Calculated properties

crystal  space group  functional  remark  result
CaBi2S4  C2/m  r2SCAN+D4  -  hole conductivity effective mass (directional harmonic mean) 0.818 m_e
InBiSe  P21/m  LDA  -  hole conductivity effective mass (directional harmonic mean) 0.398 m_e; shear modulus (VRH average) 10.82 GPa; E_Hill 28.29 GPa; VRH Poisson's ratio 0.307
tetragonal ordered AgI₀.₂₅Cl₀.₂₅Br₀.₅  I4̄  r²SCAN  -  hole conductivity effective mass (directional harmonic mean) 0.657 m_e; shear modulus (VRH average) 2.69 GPa; E_Hill 7.85 GPa; stiffness matrix element C11 34.17 GPa; stiffness matrix element C12 31.65 GPa
monoclinic ordered Ag₂GeTe₂.₅S₀.₅  Cm  r²SCAN  doubtful: the gap is so narrow that the bands may be inverted  hole conductivity effective mass (directional harmonic mean) 0.664 m_e
NaRbTa2S4  P-3m1  r²SCAN  -  hole conductivity effective mass (directional harmonic mean) 0.480 m_e
monoclinic InCaO₂I  C2/m  LDA  -  hole conductivity effective mass (directional harmonic mean) 0.882 m_e; shear modulus (VRH average) 21.24 GPa; E_Hill 57.25 GPa; VRH Poisson's ratio 0.348; polycrystalline P-wave velocity 4.150 km/s
ScSi2TaO8  I-4  r2SCAN+rVV10  -  hole conductivity effective mass (directional harmonic mean) 1.493 m_e
monoclinic Ga₂InP₂Sb  Cm  GGA-PBEsol  -  hole conductivity effective mass (directional harmonic mean) 0.090 m_e; shear modulus (VRH average) 37.37 GPa; E_Hill 94.29 GPa; VRH Poisson's ratio 0.262; Vickers hardness H_V from an empirical formula 5.642 GPa